Formula & Space group & System & Functional & Remark & Result \\
\hline
C on B's site beside P on N's site in free-standing monolayer h-BN & - & - & r2SCAN+rVV10 & the conduction band edge is a weakly bound state; such values missed their lab check & donor ionization energy (+1/0) 3.26 eV; (0/-1) level's depth below the conduction band minimum 0.20 eV \\
Ge-doped polar orthorhombic ZrO$_{2}$ (Pca2₁) with Ge on 6.25% of cation sites & - & (001) film with ε$_{xx}$ = ε$_{yy}$ = +2% in the film plane, one Zr$_{30}$Ge$_{2}$O$_{64}$ SQS supercell, homogeneous reversal, former spacer layers carrying the polarization afterwards and former polar layers acting as spacers & r2SCAN+rVV10 & - & volume per cation site (TS) 34.89 Å^3; calculated band gap (at the transition state) 4.39 eV \\
alpha-Al$_{2}$O$_{3}$ & - & N-H pair ($\mathrm{N_{O}}$–$\mathrm{H_{i}}$), charge +1, C1 symmetry, atom: the defect's H, with 1 N as neighbours & DFT (r2SCAN) & - & H···A distance (A = nearest acceptor faced by N–H, here O) 1.86 Å; R(N···O) to the nearest acceptor faced by the N–H group 2.67 Å; N–H···O bond angle for the closest acceptor that N–H points towards 134 deg \\
1st TS for In-N cleavage with HF$_{2}$⁻(aq) as the etching species and the In(OH)F(H$_{2}$O)-NHIn(OH)$_{2}$(H$_{2}$O) cluster standing in for InN & - & 3 further explicit waters, etchant at 1 mol/L, a path on which the metal first binds the new group; at this point: In-F forms & B3LYP-D4/C-PCM & - & In–N distance to the leaving group 2.157 Å; absolute value of the imaginary frequency 92 1/cm; bond-forming In–F distance 2.807 Å; angle of the bond being formed to the leaving-group bond 83 deg \\
2×1-reconstructed Si(001) with all other surface sites terminated by Cl & - & reaction H2O(g) → OH* + H* (dissociative adsorption) at the two atoms of one dimer (bare Si and bare Si), simulation box cross-sectional area: 2.36 nm2 & r2SCAN+rVV10 & - & Δμ$_{z}$ per cell at the TS relative to the surface before reaction (z along the outward normal) 0.18 e Å; TS partial charge on the reacting O atom (Hirshfeld partitioning) -0.17 e; TS partial charge on the reacting H atom (Hirshfeld partitioning) 0.06 e; change in the cell's outward dipole (with the products adsorbed, from the surface before the step) 0.08 e Å \\
amorphous InGaZnO$_{4}$ with a low mass density of 5.53 g cm⁻³ & - & Ga atom (neighbours O at 1.81, 1.82 and 1.83 Å; nearest metal Ga at 2.64 Å; 2.44 Å from the defect) at an O vacancy holding one H (charge 0; as H on metal; the missing O was bonded to 1 In and 2 Ga; nearest metals Ga at 1.6 Å, In at 2.1 Å, Ga at 2.4 Å, In at 3.5 Å and Zn at 3.5 Å) & DFT (r2SCAN) & a learned potential made the glass; this form is never the stable one in HSE06 & atomic s spin population ρ$_{s}$ in the PAW sphere 0.022 electrons; p contribution to the atom's net spin in its projector augmented-wave (PAW) sphere 0.058 electrons; l = 2 spin population in the atom's PAW augmentation sphere 0.022 electrons \\
amorphous In-Zn mixed oxide with a molar In-to-Zn ratio of 2:1 & - & Zn atom (neighbours O at 1.99, 2.02 and 2.04 Å; H at 1.62 Å; nearest metal In at 2.90 Å; 1.62 Å from the defect) at an O vacancy holding one H (charge +1; as H on metal; the missing O was bonded to 3 In and 1 Zn; nearest metals Zn at 1.8 Å, In at 2.1 Å, In at 2.3 Å, In at 2.6 Å and In at 3.4 Å) & LAK ΔSCF on r2SCAN geometries & not checked against measurements; a learned potential made the glass; without the cell's charged background, about 0.2 eV higher per unit of positive charge & Zn 2p core-level binding energy shift relative to the Zn average in the defect-free film 0.36 eV \\
the gas-phase dissociation Ta(NtBu)F3 → Ta(NtBu)F2 + F & - & - & B2GP-PLYP-D3(BJ)//ωB97X-D3(BJ) & not checked against measurements & 0 K bond dissociation energy 6.50 eV \\
diamond-cubic Ge & Fd$\bar{3}$m, no. 227 & N-O pair ($\mathrm{N_{Ge}}$–$\mathrm{O_{i}}$), lowest formation energy configuration for each q & DFT (r2SCAN) & - & relaxation volume in charge state 0 -5.4 Å^3; lowest (most negative or least positive) strain derivative of the formation energy among defect orientations, (001) biaxial tension, q = 0 24 meV/%; (dE_f/dε_∥)_max over orientations, (001) biaxial strain, tension positive, q = 0 46 meV/%; strain derivative of the defect formation energy for uniaxial stress along [110] (tensile strain positive), charge state 0, minimum over defect orientations -76 meV/%; strain derivative of the defect formation energy for uniaxial stress along [110] (tensile strain positive), charge state 0, maximum over defect orientations 99 meV/% \\
unimolecular decomposition of WHCl(g) to WH(g) and Cl(g) & - & - & PBE0-D3(BJ)//ωB97X-D3(BJ) & not checked against measurements & 0 K bond dissociation energy 4.32 eV \\
gaseous Mo(C2H4)(CO) & - & name: carbonyl(ethylene)molybdenum & PBE0-D3(BJ)//ωB97X-D3(BJ) & not checked against measurements; a ground state's spin is unsure & vertical ionization potential 7.14 eV; adiabatic ionisation energy 6.62 eV; EA_v 0.61 eV; AEA 0.77 eV; vertical detachment energy of the anion 1.08 eV \\
gas-phase reaction e + CHBrI$_{2}$ → CHBrI + I⁺ + 2e & - & - & r2SCAN-D4//ωB97X-D3(BJ) & - & reaction threshold energy from thermochemistry at 0 K 12.10 eV \\